DFT results

DFT (PBEsol) run on Fe2YO (space group Imma), -1.5% uniaxial strain along [010], other dimensions held finished: mean nearest-neighbor separation = 1.986 Å, shortest O–X distance (X in the first shell) = 1.726 Å, distance from O to its farthest first-shell neighbor = 1.928 Å
DFT (r2SCAN) run on NRuZr2 (space group Immm), on the lattice of TiZr2N finished: mean nearest-neighbor separation = 2.135 Å, mean Ru-site bond distance (CN = 2) = 2.045 Å
HSE06+D3 run on Al2Cd2Se3Te2 (space group P-3m1), on the lattice of Mg2Al2Se3Te2 finished: mean nearest-neighbor separation = 2.524 Å, mean Cd-site bond distance (CN = 6) = 2.788 Å
DFT (r2SCAN) run on FeZn13 (space group C2/m), +2.4% biaxial strain in the (001) plane, other dimensions held finished: mean nearest-neighbor separation = 2.560 Å, shortest Zn–X distance (X in the first shell) = 2.501 Å, distance from Zn to its farthest first-shell neighbor = 3.146 Å
DFT (r2SCAN) run on PtSn4 (space group Ccce), +2.25% shear strain between [010] and [001] finished: mean nearest-neighbor separation = 2.800 Å, shortest Pt–X distance (X in the first shell) = 2.800 Å, distance from Pt to its farthest first-shell neighbor = 2.825 Å
hybrid DFT (HSE06) run on Mg2CdZnTe4 (space group Cm), -1.5% uniaxial strain along [001], other dimensions held finished: mean nearest-neighbor separation = 2.723 Å, shortest Te–X distance (X in the first shell) = 2.667 Å, distance from Te to its farthest first-shell neighbor = 2.829 Å
DFT (r2SCAN) run on Sc4SnSbTe2 (space group P2/m), on the lattice of Sc4SnAsTe2 finished: mean nearest-neighbor separation = 2.869 Å, mean Sb-site bond distance (CN = 6) = 2.863 Å
DFT (PBEsol) run on Au2In2S3Te (space group C2) (remark: doubtful) finished: mean nearest-neighbor separation = 2.434 Å
DFT (r2SCAN) run on Pd6NiSn (space group P4/mmm), on the lattice of Pd6NiGa finished: mean nearest-neighbor separation = 2.690 Å, mean Sn-site bond distance (CN = 12) = 2.745 Å
DFT (PBEsol) run on In5LaMn (space group P4/mmm), +1% biaxial strain in the (100) plane, other dimensions held finished: mean nearest-neighbor separation = 2.928 Å, shortest Mn–X distance (X in the first shell) = 2.766 Å, distance from Mn to its farthest first-shell neighbor = 2.784 Å
DFT (PBEsol) run on CuIn2Pd2 (space group C2/m), on the lattice of Au2CuIn2 finished: mean nearest-neighbor separation = 2.750 Å, mean Pd-site bond distance (CN = 12) = 2.924 Å
hybrid DFT (HSE06) run on BrCl2Cs (space group P63/mmc), +3% biaxial strain in the (0001) plane, other dimensions held finished: mean nearest-neighbor separation = 2.702 Å, shortest Br–X distance (X in the first shell) = 2.392 Å, distance from Br to its farthest first-shell neighbor = 2.392 Å
hybrid DFT (HSE06) run on HgS5SeZn5 (space group P3m1), -2.4% uniaxial strain along [0001], other dimensions held finished: mean nearest-neighbor separation = 2.352 Å, shortest Se–X distance (X in the first shell) = 2.417 Å, distance from Se to its farthest first-shell neighbor = 2.436 Å
DFT (r2SCAN) run on Pb7Se8Sn (space group Fm-3m), on the lattice of Pb7SnS8 finished: mean nearest-neighbor separation = 2.964 Å, mean Se-site bond distance (CN = 6) = 2.978 Å
r²SCAN+rVV10 run on Mo2S6Sn (space group P-3m1), on the lattice of Zr2SnS6 finished: mean nearest-neighbor separation = 2.530 Å, mean Mo-site bond distance (CN = 6) = 2.505 Å
DFT (r2SCAN) run on Au4S6SeTe (space group P1), on the lattice of Ag4TeSeS6 finished: mean nearest-neighbor separation = 2.289 Å, mean Au-site bond distance (CN = 4) = 2.708 Å
DFT (PBEsol) run on GdRbTe2 (space group R-3m), on the lattice of RbCeTe2 finished: mean nearest-neighbor separation = 3.267 Å, mean Gd-site bond distance (CN = 6) = 3.132 Å
DFT (PBEsol) run on AuIn3Sc2 (space group P3m1) finished: mean nearest-neighbor separation = 2.827 Å, a = 4.618 Å, c-axis length = 7.046 Å, mean first-shell distance at the In site = 3.003 Å
DFT (r2SCAN) run on Nb3Ta2 (space group I4/mmm), on the lattice of Ta2Mo3 finished: mean nearest-neighbor separation = 2.768 Å, mean first-shell distance at the Nb site = 2.915 Å
HSE06+D3 run on C6H4BBrO2 (space group C2/c), -2.25% biaxial strain in the (001) plane, other dimensions held finished: mean nearest-neighbor separation = 1.243 Å, shortest H–X distance (X in the first shell) = 1.080 Å, distance from H to its farthest first-shell neighbor = 1.082 Å
hybrid DFT (HSE06) run on KLiMoO4 (space group I-4), on the lattice of KLiCrO4 finished: mean nearest-neighbor separation = 1.909 Å, mean Mo-site bond distance (CN = 4) = 1.753 Å
DFT (r2SCAN) run on antiperovskite Ca3OSn, +1.5% biaxial strain in the (110) plane, other dimensions held finished: mean nearest-neighbor separation = 2.631 Å, shortest O–X distance (X in the first shell) = 2.431 Å, distance from O to its farthest first-shell neighbor = 2.450 Å
DFT (r2SCAN) run on O4SnSr2 (space group P21/c), +1.6% uniaxial strain along [010], other dimensions held finished: mean nearest-neighbor separation = 2.115 Å, shortest O–X distance (X in the first shell) = 1.945 Å, distance from O to its farthest first-shell neighbor = 1.987 Å
DFT (PBEsol) run on GeRu5 (space group Cmmm), on the lattice of Ni5Ge finished: mean nearest-neighbor separation = 2.440 Å, mean Ru-site bond distance (CN = 12) = 2.475 Å
DFT (r2SCAN) run on V3Ag2 (space group I4/mmm), on the lattice of Ti3Ag2 finished: mean nearest-neighbor separation = 2.726 Å, mean V-site bond distance (CN = 8) = 2.682 Å
r²SCAN+D3(BJ) run on Pt2Se7TeZr2 (space group P3m1), +2.4% shear strain between [1-100] and [11-20] finished: mean nearest-neighbor separation = 2.612 Å, shortest Te–X distance (X in the first shell) = 2.608 Å, distance from Te to its farthest first-shell neighbor = 2.618 Å
hybrid DFT (HSE06) run on CdCu2GeS2Te2 (space group Fmm2), +1.5% uniaxial strain along [001], other dimensions held finished: mean nearest-neighbor separation = 2.426 Å, shortest Cd–X distance (X in the first shell) = 2.651 Å, distance from Cd to its farthest first-shell neighbor = 2.793 Å
DFT (r2SCAN) run on GeO4W (space group Pnna), +2% biaxial strain in the (001) plane, other dimensions held finished: mean nearest-neighbor separation = 1.867 Å, shortest W–X distance (X in the first shell) = 1.803 Å, distance from W to its farthest first-shell neighbor = 2.119 Å
DFT (r2SCAN) run on Cu2Ir3Ni (space group P4mm), on the lattice of Co3NiCu2 finished: mean nearest-neighbor separation = 2.442 Å, mean Ir-site bond distance (CN = 12) = 2.528 Å
DFT (r2SCAN) run on Zn3Al4Ga (space group R-3m), +3.6% shear strain between [1-100] and [11-20] finished: mean nearest-neighbor separation = 2.734 Å, shortest Zn–X distance (X in the first shell) = 2.734 Å, distance from Zn to its farthest first-shell neighbor = 2.904 Å
DFT (r2SCAN) run on Co2PdPtSn2 (space group P3m1), on the lattice of PdCo2PtGe2 finished: mean nearest-neighbor separation = 2.463 Å, mean first-shell distance at the Sn site = 2.460 Å
DFT (r2SCAN) run on GaMoNb4 (space group P4/mcc), on the lattice of Hf4MoGa finished: mean nearest-neighbor separation = 2.792 Å, mean Nb-site bond distance (CN = 15) = 3.246 Å